DFT results

Crystal & Symmetry & System & measured & Method & Remark & Formation enthalpy [eV/atom] \\
\hline
TaRuCoAl & P4mm & - & - & PBE & - & -0.48 \\
ordered Sn$_{0.5}$Ge$_{0.125}$Si$_{0.375}$ & Pmm2 & - & - & PBE & - & 0.12 \\
ordered ZnS$_{0.8}$Te$_{0.2}$ & R3m & - & - & PET-MAD-S 1.6 (machine-learned potential) & - & -0.89 \\
Li$_5$V$_2$F$_{13}$ & C2/m & - & - & PBE+U & - & -3.06 \\
ordered V$_2$Ga$_{0.5}$Al$_{0.5}$B$_2$ & Cmmm & - & - & PBEsol & - & -0.60 \\
ordered Ta$_{1.5}$Nb$_{0.5}$C & P2$_1$/m & - & - & WC & doubtful: it includes the strain energy of another functional's geometry & -0.64 \\
In$_3$SbTe$_6$ & - & ultrathin sheet & - & PBEsol & - & -0.18 \\
Sr2MnVO6 & P4/mmm & - & - & PBE & doubtful: it includes the strain energy of another functional's geometry & -2.66 \\
InBNSb & P3m1 & - & - & LDA & doubtful: it includes the strain energy of another functional's geometry & 0.04 \\
TaSbO$_5$ & I4mm & - & - & PBE & doubtful: it includes the strain energy of another functional's geometry & -1.87 \\
RbI$_3$ & I4/mmm & - & RbI3 (Pnma): formation enthalpy = -82.8 kcal/mol (298 K) & LDA & doubtful: it relaxed to a cell whose proportions differ from the given one's by over 8% & -1.06 \\
ordered CsSnCl$_{1.5}$Br$_{1.5}$ & P$\bar{4}$m2 & - & - & LAK & doubtful: it includes the strain energy of another functional's geometry & -1.57 \\
HfMoGe$_2$ & Immm & - & - & MACE-MPA-0 (machine-learned potential) & - & -0.18 \\
MgLaLuO$_4$ & I4mm & - & - & LDA & - & -3.48 \\
ordered CdSe$_{0.25}$Te$_{0.75}$ & P$\bar{4}$m2 & - & - & PBEsol+D3(BJ) & doubtful: it includes the strain energy of another functional's geometry & -0.31 \\
SrAu$_4$CTe & R3m & - & - & PET-MAD-S 1.6 (machine-learned potential) & - & 0.22 \\
Cu$_2$OF$_2$ & C2/m & - & - & SevenNet-0 (machine-learned potential) & doubtful: it includes the strain energy of another functional's geometry & -1.08 \\
cubic NbN & - & - & NbN (phase not stated): formation enthalpy = -236.4 kJ/mol (298.15 K) & PBE & - & -0.99 \\
ordered PbHf$_{0.5}$Ti$_{0.5}$O$_3$ & Pmm2 & - & - & SevenNet-0 (machine-learned potential) & - & -2.47 \\
ordered Sc$_{0.5}$In$_{0.25}$Ga$_{0.25}$N & P3m1 & - & - & PBE & - & -0.87 \\
weberite-type Ag$_2$NiAlF$_7$ & - & - & - & PBE+U & - & -2.51 \\
NbZrN$_2$ & P$\bar{6}$m2 & - & - & PET-MAD-S 1.6 (machine-learned potential) & - & -1.66 \\
ZrSi$_5$Ge$_6$ & P3m1 & - & - & MS2 & doubtful: it includes the strain energy of another functional's geometry & 0.14 \\
ordered Ba$_{0.5}$Sr$_{0.5}$ZrO$_3$ & Amm2 & - & - & MACE-MPA-0 (machine-learned potential) & - & -3.37 \\